DFT results

CrTe2I (No. 12); r2SCAN+rVV10 shifted to the HSE06 gap; refractive index n at 44° from [100] (λ = 589 nm): 3.02; n at 589 nm along the indicatrix axis 33° from the crystallographic c axis: 3.40; refractive index for 589 nm light polarised parallel to the b-axis: 4.08
C10H9N3O2 (No. 4); r2SCAN+rVV10 shifted to the HSE06 gap; refractive index n at 14° from [100] (λ = 589 nm): 1.65; n at 589 nm along the indicatrix axis 20° from the crystallographic c axis: 1.85; refractive index for 589 nm light polarised parallel to the b-axis: 1.88
KNaPaCl6 (No. 163); r2SCAN+rVV10 shifted to the HSE06 gap; n(E ⊥ c) at 589 nm: 1.63; refractive index along the c axis at 589 nm: 1.62
BaAu2O4 (I41/a); r2SCAN shifted to the HSE06 gap; n(E ⊥ c) at 589 nm: 2.34; refractive index along the c axis at 589 nm: 2.60
CsRb5Bi2 (No. 156); r2SCAN+rVV10 shifted to the HSE06 gap; n(E ⊥ c) at 589 nm: 2.19; refractive index along the c axis at 589 nm: 2.45
CsAlBr4 (cesium tetrabromoaluminate) (No. 62); r2SCAN+rVV10 shifted to the HSE06 gap; refractive index along the a axis at 589 nm: 1.74; refractive index for 589 nm light polarised parallel to the b-axis: 1.73; refractive index along the c axis at 589 nm: 1.73
KTi2Cl7 (No. 11); r2SCAN+U+rVV10 shifted to the HSE06 gap; refractive index n at 30° from [100] (λ = 589 nm): 1.83; n at 589 nm along the indicatrix axis 31° from the crystallographic c axis: 1.95; refractive index for 589 nm light polarised parallel to the b-axis: 1.97
LaZr3F15 (R3m); r2SCAN shifted to the HSE06 gap; n(E ⊥ c) at 589 nm: 1.54; refractive index along the c axis at 589 nm: 1.55
EuGa2Se2S2 (No. 66); r2SCAN+rVV10 shifted to the HSE06 gap; refractive index along the a axis at 589 nm: 2.58; refractive index for 589 nm light polarised parallel to the b-axis: 2.36; refractive index along the c axis at 589 nm: 2.48
Sr6N3Br2F (P-3m1); r2SCAN shifted to the HSE06 gap; n(E ⊥ c) at 589 nm: 2.22; refractive index along the c axis at 589 nm: 2.24
Sn2Te3 (No. 2); r2SCAN+rVV10 shifted to the HSE06 gap; refractive index at 589 nm in a direction 27° from the b axis: 4.12; refractive index n at 52° from [100] (λ = 589 nm): 4.83; n at 589 nm along the indicatrix axis 18° from the crystallographic c axis: 5.05
NaLi2Np3S6 (No. 12); r2SCAN shifted to the HSE06 gap; refractive index for 589 nm light polarised parallel to the b-axis: 2.98; n at 589 nm along the indicatrix axis 37° from the crystallographic c axis: 2.81; refractive index n at 26° from [100] (λ = 589 nm): 2.51